{"formula": "Sn1 Te8 Zr3", "sg": "P63mc", "case": "neutral Sn antisite on the Te site (SnTe) (site 4 of 4), 24-atom cell", "xc": "PBEsol", "density of states within about 0.4 eV of the Fermi energy [states/eV per atom]": 0.451}
{"formula": "Cu1 Mg3 Pt2 Y3", "sg": "P31m", "case": "neutral Y vacancy (VY), 27-atom cell", "xc": "r2SCAN", "density of states within about 0.4 eV of the Fermi energy [states/eV per atom]": 0.655}
{"formula": "In5 Nb2", "sg": "P4/mbm", "xc": "HSE06", "density of states within about 0.4 eV of the Fermi energy [states/eV per atom]": 0.344}
{"formula": "FePt", "sg": "Pmma", "case": "neutral Fe vacancy, 32-atom cell", "xc": "r2SCAN+rVV10", "density of states within about 0.4 eV of the Fermi energy [states/eV per atom]": 0.707, "spin polarization ratio near the Fermi energy [%]": -1.63, "total magnetic moment per cell [μ_B]": 3.02, "maximum local spin moment [μ_B]": 3.360}
{"formula": "Ca2 Ni1 Pt3 Si4", "sg": "P-4m2", "case": "neutral Si vacancy (VSi) (site 2 of 3), 30-atom cell", "xc": "HSE06", "density of states within about 0.4 eV of the Fermi energy [states/eV per atom]": 0.406}
{"formula": "Mg4RhCu3", "sg": "P4/mmm", "case": "neutral Rh-on-Cu antisite (site 1 of 3), 32-atom cell", "xc": "vdW-DF2", "density of states within about 0.4 eV of the Fermi energy [states/eV per atom]": 0.390}
{"formula": "In3 Mg2 Rh1", "sg": "Pmma", "case": "neutral O in an interstitial position (O_i), 24-atom cell", "xc": "PBEsol", "density of states within about 0.4 eV of the Fermi energy [states/eV per atom]": 0.368}
{"formula": "TaMo2S3Se3", "sg": "Cm", "xc": "r2SCAN+D3(BJ)", "density of states within about 0.4 eV of the Fermi energy [states/eV per atom]": 0.337}
{"formula": "C5 Hf2 Ta4", "sg": "C2/m", "xc": "AM05", "density of states within about 0.4 eV of the Fermi energy [states/eV per atom]": 0.326}
{"formula": "Ca1 Ir1 Pt1 Si2", "sg": "P4/nmm", "case": "neutral Pt antisite on the Ir site (PtIr), 30-atom cell", "xc": "rMS-RPBEl", "density of states within about 0.4 eV of the Fermi energy [states/eV per atom]": 0.343}
{"formula": "Au2 Cr1 Pd9", "sg": "P4/mmm", "case": "Ag dopant on an Au site (AgAu), 1 in 4", "xc": "r2SCAN", "remark": "not the ground state", "density of states within about 0.4 eV of the Fermi energy [states/eV per atom]": 1.107, "spin polarization ratio near the Fermi energy [%]": 19.56, "total magnetic moment per cell [μ_B]": 7.053, "maximum local spin moment [μ_B]": 3.309}
{"formula": "C1 N2 Nb1 W2", "sg": "Amm2", "case": "O dopant on a N site (ON) (next to 2 Nb and 4 W), 25% O", "xc": "WC", "density of states within about 0.4 eV of the Fermi energy [states/eV per atom]": 0.398}
{"formula": "Au1 Ba2", "sg": "I4/mmm", "case": "La dopant on a Ba site (LaBa), 1 in 18", "xc": "r2SCAN", "density of states within about 0.4 eV of the Fermi energy [states/eV per atom]": 0.884}
{"formula": "Ir1 Ni1 V6", "sg": "Pm-3", "case": "Cu dopant on an Ir site (Cu_Ir), 1 in 4", "xc": "LDA", "density of states within about 0.4 eV of the Fermi energy [states/eV per atom]": 1.152}
{"formula": "C2 N4 Nb5 W1", "sg": "Imm2", "case": "neutral N vacancy (VN) (next to 6 Nb), 24-atom cell", "xc": "r2SCAN+SOC", "density of states within about 0.4 eV of the Fermi energy [states/eV per atom]": 0.274}
{"formula": "Ge2 Pd1 Sr1 Zn1", "sg": "I-4m2", "case": "neutral He in an interstitial position (He_i), 25-atom cell", "xc": "MS-PBEl", "density of states within about 0.4 eV of the Fermi energy [states/eV per atom]": 0.321}
{"formula": "Sc4AuAg2In", "sg": "R-3m", "case": "neutral Au vacancy, 32-atom cell", "xc": "mBEEF", "density of states within about 0.4 eV of the Fermi energy [states/eV per atom]": 0.781}
{"formula": "N1 W1 Zr1", "sg": "P4/nmm", "case": "F dopant on a N site (FN), 1 in 8", "xc": "r2SCAN", "density of states within about 0.4 eV of the Fermi energy [states/eV per atom]": 0.824}
{"formula": "Mg1 Ni1 P1", "sg": "P63/mmc", "case": "Te dopant on a P site (TeP), 1 in 8", "xc": "mBEEF", "density of states within about 0.4 eV of the Fermi energy [states/eV per atom]": 0.438}
{"formula": "Au4 Mg2 Sc1 Sr1", "sg": "R-3m", "xc": "HSE06", "density of states within about 0.4 eV of the Fermi energy [states/eV per atom]": 0.428}
{"formula": "Co2 La2 Lu2 Sn5", "sg": "Cm", "xc": "SCAN+rVV10", "density of states within about 0.4 eV of the Fermi energy [states/eV per atom]": 0.623}
{"formula": "As1 Pd5 Zr1", "sg": "P4/mmm", "case": "Mo dopant on a Zr site (MoZr), 1 in 4", "xc": "r2SCAN", "density of states within about 0.4 eV of the Fermi energy [states/eV per atom]": 0.413, "spin polarization ratio near the Fermi energy [%]": 15.69, "total magnetic moment per cell [μ_B]": 2.609, "maximum local spin moment [μ_B]": 1.972}
{"formula": "CuAl2-type dichromium boride", "case": "Fe dopant on a Cr site (FeCr), 1 in 16", "xc": "r2SCAN", "density of states within about 0.4 eV of the Fermi energy [states/eV per atom]": 0.751}
{"formula": "Hf2 Se3 Ta1 Te3", "sg": "P3m1", "case": "neutral Te vacancy (VTe) (site 1 of 3), 36-atom cell", "xc": "r2SCAN+D3(BJ)", "density of states within about 0.4 eV of the Fermi energy [states/eV per atom]": 0.417}
{"formula": "Nb2 Rh9 Sc1", "sg": "P4/mmm", "case": "neutral N in an interstitial position (N_i), 48-atom cell", "xc": "BEEF-vdW", "density of states within about 0.4 eV of the Fermi energy [states/eV per atom]": 0.720}
{"formula": "Ag1 Ca4 Mg1", "sg": "P4/mmm", "xc": "rev-vdW-DF2", "density of states within about 0.4 eV of the Fermi energy [states/eV per atom]": 0.868}
{"formula": "Ag5 Se4 Sr1", "sg": "Immm", "case": "neutral Ag vacancy (VAg) (4-fold site), 30-atom cell", "xc": "LDA", "density of states within about 0.4 eV of the Fermi energy [states/eV per atom]": 0.430}
{"formula": "Al8 Ni1", "sg": "I4/mmm", "case": "neutral Ni antisite on the Al site (NiAl) (next to 11 Al and 1 Ni), 27-atom cell", "xc": "PBEsol", "density of states within about 0.4 eV of the Fermi energy [states/eV per atom]": 0.441}
{"formula": "Hf2 Sc8 Zr1", "sg": "P-1", "case": "Ti dopant on a Sc site (TiSc) (next to 2 Hf, 9 Sc and 1 Zr), 1 in 24", "xc": "r2SCAN", "density of states within about 0.4 eV of the Fermi energy [states/eV per atom]": 1.454}
{"formula": "Cu3Sn", "sg": "P63/mmc", "case": "Au substituting for Sn, 1 in 6", "xc": "HSE06", "density of states within about 0.4 eV of the Fermi energy [states/eV per atom]": 0.229}
{"formula": "L12 PdCu3", "sg": "Pm-3m", "case": "Mg dopant on a Pd site (MgPd), 1 in 8", "xc": "LDA", "remark": "doubtful", "density of states within about 0.4 eV of the Fermi energy [states/eV per atom]": 0.317}
{"formula": "Ir1 V11", "sg": "C2/m", "case": "neutral vanadium vacancy (Vac_V) (site 4 of 5), 24-atom cell", "xc": "PBEsol", "remark": "doubtful: it relaxed to a cell whose proportions differ from the given one's by over 8%", "density of states within about 0.4 eV of the Fermi energy [states/eV per atom]": 1.277}